Simulation summary

## InGaZnO4 in the amorphous state, O atom (bonded to 1 Ga and 2 Zn; 2.55 Å from the defect) at interstitial H (charge -1; as H on metal; nearest metals Zn at 1.7 Å, Zn at 1.7 Å, Zn at 2.6 Å, Zn at 2.8 Å and Zn at 3.3 Å)
LAK on r²SCAN geometries results
remark: such values missed their lab check; a learned potential made the glass; usually not the lowest form at this charge; includes a lasting rearrangement of the glass
¹⁷O quadrupolar coupling constant C_Q: 5.57 MHz

## amorphous In-Ga-Zn-O (In:Ga:Zn = 1:2:1), O atom (bonded to 2 Ga and 1 Zn; 2.52 Å from the defect) at interstitial H (charge -1; as H on metal; nearest metals Ga at 1.7 Å, Zn at 1.7 Å, Ga at 2.5 Å, Zn at 2.7 Å and Ga at 3.0 Å)
DFT (r2SCAN) results
remark: such values missed their lab check; a learned potential made the glass; usually not the lowest form at this charge; includes a lasting rearrangement of the glass
¹⁷O quadrupolar coupling constant C_Q: 4.67 MHz
quadrupolar asymmetry parameter ηQ: 0.59

## amorphous In-Ga-Zn-O (In:Ga:Zn = 3:1:2), O atom (bonded to 2 In and 2 Ga at 1.86 to 2.52 Å), defect-free, quenched sample 3
HSE06 on r²SCAN geometries results
remark: such values missed their lab check; a learned potential made the glass
¹⁷O quadrupolar coupling constant C_Q: 3.86 MHz

## amorphous In-Ga-Zn-O (In:Ga:Zn = 5:1:6), O atom (bonded to 1 Ga and 3 Zn at 1.87 to 2.14 Å), defect-free, quenched sample 3
DFT (r2SCAN) results
remark: such values missed their lab check; a learned potential made the glass; the sign means little, as η is near 1
¹⁷O quadrupolar coupling constant C_Q: 4.50 MHz
quadrupolar asymmetry parameter ηQ: 0.96

## amorphous In-Ga-Zn-O (In:Ga:Zn = 2:1:2), O atom (bonded to 4 In and 1 Zn; 3.86 Å from the defect) at an O vacancy (charge 0; the missing O was bonded to 2 Ga and 1 Zn; nearest metals Ga at 1.4 Å, Ga at 1.7 Å, Zn at 2.0 Å, Zn at 3.0 Å and In at 3.2 Å)
LAK on r²SCAN geometries results
remark: such values missed their lab check; a learned potential made the glass
¹⁷O quadrupolar coupling constant C_Q: 1.47 MHz